First-principles data

amorphous multicomponent oxide with In, Ga and Zn cations in a mole ratio of 2:1:1, O atom (bonded to 3 In and 1 Zn; to 3 In without the defect; 3.76 Å from the defect) at an O vacancy (charge +2; the missing O was bonded to 2 In and 1 Ga; nearest metals In at 2.3 Å, Ga at 2.4 Å, In at 2.4 Å, In at 2.7 Å and Ga at 3.5 Å) by HSE06 on r2SCAN geometries (remark: such values missed their lab check; a learned potential made the glass; includes a lasting rearrangement of the glass) => C_Q(¹⁷O) -1.15 MHz
underdense amorphous InGaZnO₄ of density 4.75 g/cm³, O atom (bonded to 1 In, 1 Ga and 1 Zn at 1.83 to 2.13 Å), no defects, quench #5 by LAK on r2SCAN geometries (remark: such values missed their lab check; a learned potential made the glass; the sign means little, as η is near 1) => C_Q(¹⁷O) -2.97 MHz
amorphous multicomponent oxide with In, Ga and Zn cations in a mole ratio of 1:3:6, O atom (bonded to 1 In, 1 Ga and 1 Zn at 1.82 to 2.03 Å), no defects, quench #4 by LAK on r2SCAN geometries (remark: such values missed their lab check; a learned potential made the glass) => C_Q(¹⁷O) 5.84 MHz
amorphous In-Ga oxide (In:Ga = 2:1), O atom (bonded to 4 In at 2.07 to 2.46 Å), defect-free, quenched sample 1 by LAK on r2SCAN geometries (remark: such values missed their lab check; a learned potential made the glass; the sign means little, as η is near 1) => C_Q(¹⁷O) -2.59 MHz
In-Ga-O in the amorphous phase (In:Ga at. ratio 1:1), O atom (bonded to 2 In and 1 Ga; 2.60 Å from the defect) at interstitial H (charge -1; as H on metal; nearest metals Ga at 1.7 Å, In at 2.0 Å, Ga at 2.7 Å, In at 3.3 Å and In at 3.3 Å) by HSE06 on r2SCAN geometries (remark: such values missed their lab check; a learned potential made the glass; usually not the lowest form at this charge) => C_Q(¹⁷O) 5.00 MHz
amorphous multicomponent oxide with In, Ga and Zn cations in a mole ratio of 3:1:2, O atom (bonded to 3 In; 3.48 Å from the defect) at interstitial H (charge +1; as a hydroxyl; nearest metals Zn at 2.5 Å, Ga at 2.5 Å, In at 2.6 Å, In at 2.8 Å and In at 2.9 Å) by DFT-r2SCAN (remark: such values missed their lab check; a learned potential made the glass) => C_Q(¹⁷O) 3.77 MHz, quadrupolar asymmetry parameter η_Q 0.49
amorphous multicomponent oxide with In, Ga and Zn cations in a mole ratio of 3:1:1, O atom (bonded to 2 In and 1 Ga at 1.90 to 2.15 Å), no defects, quench #2 by LAK on r2SCAN geometries (remark: such values missed their lab check; a learned potential made the glass) => C_Q(¹⁷O) 5.20 MHz
amorphous multicomponent oxide with In, Ga and Zn cations in a mole ratio of 1:2:1, O atom (bonded to 2 In, 1 Ga and 1 Zn; 3.28 Å from the defect) at an O vacancy (charge 0; the missing O was bonded to 1 In and 2 Ga; nearest metals Ga at 1.4 Å, In at 1.7 Å, Ga at 2.9 Å, Zn at 3.3 Å and Ga at 3.4 Å) by DFT-r2SCAN (remark: such values missed their lab check; a learned potential made the glass) => C_Q(¹⁷O) -2.17 MHz, quadrupolar asymmetry parameter η_Q 0.81
amorphous multicomponent oxide with In, Ga and Zn cations in a mole ratio of 10:1:1, O atom (bonded to 3 In and 1 Zn; 3.14 Å from the defect) at interstitial H (charge +1; as a hydroxyl; nearest metals In at 2.5 Å, In at 2.6 Å, Zn at 2.8 Å, In at 3.1 Å and Ga at 3.3 Å) by DFT-r2SCAN (remark: such values missed their lab check; a learned potential made the glass) => C_Q(¹⁷O) 2.63 MHz, quadrupolar asymmetry parameter η_Q 0.49
amorphous multicomponent oxide with In, Ga and Zn cations in a mole ratio of 1:4:1, O atom (bonded to 2 Ga and 1 Zn at 1.84 to 1.99 Å), no defects, quench #2 by LAK on r2SCAN geometries (remark: such values missed their lab check; a learned potential made the glass) => C_Q(¹⁷O) 5.25 MHz
amorphous In-Ga-Zn oxide (In:Ga:Zn = 4:2:3), O atom (bonded to 2 In and 1 Ga at 1.90 to 2.11 Å), defect-free, quenched sample 1 by r2SCAN with semicore states (remark: such values missed their lab check; a learned potential made the glass) => C_Q(¹⁷O) 5.11 MHz
amorphous multicomponent oxide with In, Ga and Zn cations in a mole ratio of 5:1:6, O atom (bonded to 3 In and 1 Zn; 3.38 Å from the defect) at an O vacancy (charge +2; the missing O was bonded to 1 In, 1 Ga and 1 Zn; nearest metals Zn at 2.4 Å, Ga at 2.7 Å, In at 2.8 Å, Zn at 3.2 Å and Zn at 3.3 Å) by DFT-r2SCAN (remark: such values missed their lab check; a learned potential made the glass) => C_Q(¹⁷O) -1.67 MHz, quadrupolar asymmetry parameter η_Q 0.86